Calculations on an inhibitor layer of aniline (bound by aniline → C6H6N* + H*, opening a bond of the surface) on dried a-SiO2 substrate with strained Si exposed at the surface and free OH at 1.4 groups/nm² (surface cell area 1.45 nm², 0.7 molecules nm⁻²) with r²SCAN+rVV10 (remark: one patch of a glass that a learned potential made; sensitive to the site; the slab has a lower form) yield an average length of the N–Si bonds anchoring the molecules to the surface of 1.70 Å, a mean Bader charge of the largest adsorbed fragment of a molecule of -0.77 e and a change in cell dipole moment relative to the uninhibited surface, positive with the positive end outward of 0.13 e Å.